DFT results

Calculations on F migration in bulk Mo with r2SCAN meta-GGA (remark: this method missed its lab check) yield an activation energy including any defect formation of 0.57 eV.

Calculations on Si self-diffusion along the Σ5 (310)[001] symmetric tilt grain boundary in diamond-cubic Si (charge state q = 0) with DD-PBE0 (remark: not checked against measurements) yield an activation energy including any defect formation (along [001]) of 3.24 eV and an activation energy including any defect formation (along [1-30]) of 3.04 eV.

With r2SCAN meta-GGA, we obtain for Ru diffusion along the Σ11 (113)[1-10] symmetric tilt grain boundary in fcc Ir (remark: this method missed its lab check) an activation energy including any defect formation (along [1-10]) of 2.72 eV and an activation energy including any defect formation (along [33-2]) of 4.00 eV.

Calculations on Al migration in bulk Cu with RPBE+D4 (remark: the same calculation in r2SCAN missed its lab check) yield an activation energy including any defect formation of 2.45 eV.

Calculations on La migration in bulk Rh with r2SCAN meta-GGA (remark: this method missed its lab check) yield an activation energy including any defect formation of 2.70 eV.

Calculations on Ru diffusion along the coincidence interface of Cu(111) with Ti-terminated TiN(111) (matched at 4:3 surface cells, rotated by 30°, TiN strained by -2.4% and -2.4%) with r2SCAN meta-GGA (remark: this method missed its lab check; an idealized interface) yield an activation energy including any defect formation (along [-101]) of 1.71 eV and an activation energy including any defect formation (along [1-21]) of 1.71 eV.

Calculations on C diffusion along the coincidence interface of Ru(0001) with N-terminated TiN(111) (16:13 coincidence cell, rotation angle 13.9°, TiN strained by 0.3% and 0.3%) with r2SCAN meta-GGA (remark: this method missed its lab check; an idealized interface) yield an activation energy including any defect formation (along [2-1-10]) of 1.28 eV, an activation energy including any defect formation (along [01-10]) of 1.28 eV, an activation energy in the easiest direction minus the bulk's of -0.17 eV and an activation energy in the easiest direction minus the bulk's, plus the segregation energy of -0.50 eV.

With GGA-PBEsol, we obtain for diffusion of Al along the Cu(111)–Ru(0001) coincidence boundary (near-coincidence match 13:12, rotated through 16.1°, Ru layer strained in plane by -2.7% and -2.7%) (remark: the same calculation in r2SCAN missed its lab check; an idealized interface) an activation energy including any defect formation (along [-101]) of 1.71 eV, an activation energy including any defect formation (along [1-21]) of 1.71 eV, an activation energy in the easiest direction minus the bulk's of -0.27 eV and an activation energy in the easiest direction minus the bulk's, plus the segregation energy of -0.61 eV.

With RPBE, we obtain for Co diffusion along the coincidence interface of Cu(111) with Ta-terminated trigonal Ta2N(0001) (13:9 coincidence cell, rotation angle 13.9°, Ta2N strained by -1.2% and -1.2%) (remark: the same calculation in r2SCAN missed its lab check; an idealized interface) an activation energy including any defect formation (along [-101]) of 1.47 eV, an activation energy including any defect formation (along [1-21]) of 1.47 eV, an activation energy in the easiest direction minus the bulk's of -0.37 eV and an activation energy in the easiest direction minus the bulk's, plus the segregation energy of -0.89 eV.

Calculations on Si diffusion along the coincidence interface of Cu(111) with Si-terminated 3C-SiC(111) (13:9 coincidence cell, rotation angle 13.9°, SiC strained by -1.4% and -1.4%) with r2SCAN meta-GGA (remark: this method missed its lab check; an idealized interface) yield an activation energy including any defect formation (along [-101]) of 1.99 eV and an activation energy including any defect formation (along [1-21]) of 1.99 eV.

Calculations on diffusion of Zr along the Cu(111)–Ti(0001) coincidence boundary (near-coincidence match 4:3, rotated through 30°, Ti layer strained in plane by -0.6% and -0.6%) with r2SCAN meta-GGA (remark: this method missed its lab check; an idealized interface; may depend on the cell's width) yield an activation energy including any defect formation (along [-101]) of 1.12 eV, an activation energy including any defect formation (along [1-21]) of 1.12 eV, an activation energy in the easiest direction minus the bulk's of -0.44 eV and an activation energy in the easiest direction minus the bulk's, plus the segregation energy of -0.55 eV.

With r2SCAN meta-GGA, we obtain for F diffusion along the coincidence interface of Cu(111) with β-Si3N4(0001) (matched at 9:1 surface cells, rotated by 0°, Si3N4 strained by -0.3% and -0.3%) (remark: this method missed its lab check; an idealized interface) an activation energy including any defect formation (along [-101]) of 2.38 eV, an activation energy including any defect formation (along [1-21]) of 2.38 eV, an activation energy in the easiest direction minus the bulk's of 1.27 eV and an activation energy in the easiest direction minus the bulk's, plus the segregation energy of -1.24 eV.

Calculations on C diffusion along the coincidence interface of Mo(110) with Ti-terminated TiN(111) (14:13 coincidence cell, rotation angle 0.8°, TiN strained by 0.2% and -2.7%) with r2SCAN meta-GGA (remark: this method missed its lab check; an idealized interface) yield an activation energy including any defect formation (along [-111]) of 2.40 eV, an activation energy including any defect formation (along [1-12]) of 2.40 eV, an activation energy in the easiest direction minus the bulk's of 1.08 eV and an activation energy in the easiest direction minus the bulk's, plus the segregation energy of -1.24 eV.

With r2SCAN meta-GGA, we obtain for Si diffusion along the coincidence-site-lattice interface between Rh(111) and β-Si3N4(0001) (25:3 coincidence cell, rotation angle 30°, Si3N4 strained by 2% and 2%) (remark: this method missed its lab check; an idealized interface) an activation energy including any defect formation (along [-101]) of 2.76 eV, an activation energy including any defect formation (along [1-21]) of 2.76 eV, an activation energy in the easiest direction minus the bulk's of -0.09 eV and an activation energy in the easiest direction minus the bulk's, plus the segregation energy of -0.96 eV.

With GGA-PBEsol, we obtain for grain boundary diffusion of O in bcc Ta along the Σ5(310)[001] symmetric tilt boundary (remark: the same calculation in r2SCAN missed its lab check) an activation energy including any defect formation (along [001]) of 1.09 eV, an activation energy including any defect formation (along [1-30]) of 1.09 eV, an activation energy in the easiest direction minus the bulk's of 0.06 eV and an activation energy in the easiest direction minus the bulk's, plus the segregation energy of -0.41 eV.

With GGA-PBEsol, we obtain for palladium diffusion along the (11-22)[1-100] symmetric tilt grain boundary in hexagonal close-packed ruthenium (remark: the same calculation in r2SCAN missed its lab check) an activation energy including any defect formation (along [1-100]) of 4.49 eV, an activation energy including any defect formation (along [11-2-3]) of 3.66 eV, an activation energy in the easiest direction minus the bulk's of -1.63 eV and an activation energy in the easiest direction minus the bulk's, plus the segregation energy of -1.86 eV.

Calculations on diffusive transport of scandium along the Rh(111)/TiN(111) coincidence interface (TiN terminated by Ti) (16:13 coincidence cell, rotation angle 13.9°, TiN strained by -0.4% and -0.4%) with r2SCAN meta-GGA (remark: this method missed its lab check; an idealized interface; metastable, as the host can rebuild around the defect) yield an activation energy including any defect formation (along [-101]) of 3.14 eV, an activation energy including any defect formation (along [1-21]) of 3.14 eV, an activation energy in the easiest direction minus the bulk's of -0.37 eV and an activation energy in the easiest direction minus the bulk's, plus the segregation energy of -0.37 eV.

With RPBE, we obtain for interfacial diffusion of C at the Cu(111)/α-quartz SiO2(0001) coincidence interface with O termination (4:1 coincidence cell, rotation angle 0°, SiO2 strained by 2.8% and 2.8%) (remark: the same calculation in r2SCAN missed its lab check; an idealized interface) an activation energy including any defect formation (along [-101]) of 0.90 eV, an activation energy including any defect formation (along [1-21]) of 0.90 eV, an activation energy in the easiest direction minus the bulk's of -0.16 eV and an activation energy in the easiest direction minus the bulk's, plus the segregation energy of -0.91 eV.

With RPBE, we obtain for Ga diffusion along the coincidence interface of Rh(111) with Al-terminated α-Al2O3(0001) (matched at 3:1 surface cells, rotated by 30°, Al2O3 strained by -2.2% and -2.2%) (remark: the same calculation in r2SCAN missed its lab check; an idealized interface; the cell's two interfaces act on each other across the thin layer) an activation energy including any defect formation (along [-101]) of 1.69 eV, an activation energy including any defect formation (along [1-21]) of 1.69 eV, an activation energy in the easiest direction minus the bulk's of -1.44 eV and an activation energy in the easiest direction minus the bulk's, plus the segregation energy of -1.73 eV.

Calculations on W diffusion along the coincidence interface of Ru(0001) with Si-terminated 3C-SiC(111) (4:3 coincidence cell, rotation angle 30°, SiC strained by 1.4% and 1.4%) with r2SCAN meta-GGA (remark: this method missed its lab check; an idealized interface) yield an activation energy including any defect formation (along [2-1-10]) of 4.45 eV, an activation energy including any defect formation (along [01-10]) of 4.45 eV, an activation energy in the easiest direction minus the bulk's of -0.81 eV and an activation energy in the easiest direction minus the bulk's, plus the segregation energy of -1.14 eV.

With RPBE, we obtain for H diffusion along the coincidence interface of Ir(111) with O-terminated α-quartz SiO2(0001) (matched at 13:4 surface cells, rotated by 13.9°, SiO2 strained by -0.4% and -0.4%) (remark: the same calculation in r2SCAN missed its lab check; an idealized interface) an activation energy including any defect formation (along [-101]) of 0.60 eV, an activation energy including any defect formation (along [1-21]) of 0.60 eV, an activation energy in the easiest direction minus the bulk's of 0.29 eV and an activation energy in the easiest direction minus the bulk's, plus the segregation energy of -1.79 eV.

Calculations on Si diffusion along the coincidence interface of W(001) with TiN(001) (matched at 8:9 surface cells, rotated by 45°, TiN strained by -0.2% and -0.2%) with r2SCAN meta-GGA (remark: this method missed its lab check; an idealized interface) yield an activation energy including any defect formation (along [010]) of 3.57 eV, an activation energy including any defect formation (along [-100]) of 3.46 eV, an activation energy in the easiest direction minus the bulk's of -1.79 eV and an activation energy in the easiest direction minus the bulk's, plus the segregation energy of -3.70 eV.

With GGA-PBEsol, we obtain for interfacial diffusion of H at the Rh(111)/TaN(0001) coincidence interface with N-terminated WC-type TaN (16:13 coincidence cell, rotation angle 13.9°, TaN strained by 1.5% and 1.5%) (remark: the same calculation in r2SCAN missed its lab check; an idealized interface) an activation energy including any defect formation (along [-101]) of 0.41 eV, an activation energy including any defect formation (along [1-21]) of 0.41 eV, an activation energy in the easiest direction minus the bulk's of -0.08 eV and an activation energy in the easiest direction minus the bulk's, plus the segregation energy of -0.12 eV.

With r2SCAN meta-GGA, we obtain for W self-diffusion along the Σ11 (332)[1-10] symmetric tilt grain boundary in bcc W (remark: this method missed its lab check) an activation energy including any defect formation (along [1-10]) of 3.49 eV, an activation energy including any defect formation (along [11-3]) of 3.40 eV and an activation energy in the easiest direction minus the bulk's of -2.09 eV.

Calculations on Cl diffusion along the coincidence interface of Cu(111) with two sheets of 2H-MoS2 (19:12 coincidence cell, rotation angle 6.6°, MoS2 strained by -0.2% and -0.2%) with rev-vdW-DF2 (remark: the same calculation in r2SCAN missed its lab check; an idealized interface) yield an activation energy including any defect formation (along [-101]) of 1.00 eV, an activation energy including any defect formation (along [1-21]) of 1.00 eV, an activation energy in the easiest direction minus the bulk's of -0.38 eV and an activation energy in the easiest direction minus the bulk's, plus the segregation energy of -1.70 eV.

Calculations on nitrogen volume diffusion in crystalline fcc gold with GGA-PBEsol (remark: the same calculation in r2SCAN missed its lab check) yield an activation energy including any defect formation of 0.73 eV.

Calculations on Si diffusion along the Σ19 (331)[1-10] symmetric tilt grain boundary in fcc Al with r2SCAN meta-GGA (remark: this method missed its lab check) yield an activation energy including any defect formation (along [1-10]) of 0.43 eV, an activation energy including any defect formation (along [11-6]) of 1.24 eV, an activation energy in the easiest direction minus the bulk's of -0.92 eV and an activation energy in the easiest direction minus the bulk's, plus the segregation energy of -1.26 eV.

Calculations on Rh self-diffusion along the coincidence interface of Rh(111) with N-terminated wurtzite AlN(000-1) (4:3 coincidence cell, rotation angle 30°, AlN strained by -0.1% and -0.1%) with GGA-PBEsol (remark: the same calculation in r2SCAN missed its lab check; an idealized interface) yield an activation energy including any defect formation (along [-101]) of 2.36 eV and an activation energy including any defect formation (along [1-21]) of 2.36 eV.